First-principles data

According to LAK on r2SCAN geometries, an In atom (bonded to 6 O; 2.97 Å from the defect) at interstitial H (charge -1; as H on metal; nearest metals In at 1.8 Å, In at 1.9 Å, In at 3.0 Å, In at 3.1 Å and In at 3.1 Å) in amorphous In-Ga oxide (In:Ga = 3:1) (remark: such values missed their lab check, which had only other elements; a learned potential made the glass; usually not the lowest form at this charge) has a quadrupole coupling C_Q of ¹¹⁵In of 207 MHz.
According to HSE06 on r2SCAN geometries, an In atom (bonded to 6 O; 2.58 Å from the defect) at interstitial H (charge +1; as a hydroxyl; nearest metals In at 2.6 Å, In at 2.6 Å, In at 2.6 Å, Ga at 2.7 Å and In at 2.8 Å) in amorphous In-Ga-Zn oxide (In:Ga:Zn = 3:1:1) (remark: such values missed their lab check, which had only other elements; a learned potential made the glass; includes a lasting rearrangement of the glass) has a quadrupole coupling C_Q of ¹¹⁵In of 171 MHz.
According to DFT (r2SCAN), an In atom (neighbours O at 2.11, 2.16, 2.18 and 2.22 Å; H at 1.76 Å; nearest metal In at 3.09 Å; 1.76 Å from the defect) at an O vacancy with one H 2.3 Å away (charge -1; as H on metal; the missing O was bonded to 3 In; the metals nearest to the vacant site are In at 1.5 Å, In at 1.9 Å, In at 2.3 Å, In at 3.1 Å and In at 3.5 Å) in a-InGaZnO (In:Ga:Zn = 10:1:1) (remark: such values missed their lab check, which had only other elements; a learned potential made the glass; it may ionize in a larger cell; metals trap two of the electrons, and in HSE06 such forms are almost never as stable as charge +1) has a quadrupole coupling C_Q of ¹¹⁵In of -329 MHz and a field-gradient asymmetry η of 0.75.
According to LAK on r2SCAN geometries, an In atom (bonded to 6 O at 2.09 to 2.54 Å) (the lower in coupling of 2 such) in amorphous In2O3 (pristine structure from quench run 5) (remark: such values missed their lab check, which had only other elements; a learned potential made the glass) has a quadrupole coupling C_Q of ¹¹⁵In of 164 MHz.